[r2SCAN+rVV10, against HSE06's band edges] PdGeS₃ (C2/m), sulfur-site phosphorus: defect's donor level, below the conduction-band bottom = 1.88 eV, defect's acceptor level, above the valence-band top = 1.20 eV, defect's deepest level, from the nearer band edge = 1.03 eV
[a hydrogen-like model (on r2SCAN's band mass)] 3R-copper aluminum oxide, sodium at an interstitial site (remark: a hydrogen-like estimate): defect's donor level, below the conduction-band bottom = 0.12 eV, defect's deepest level, from the nearer band edge = 0.12 eV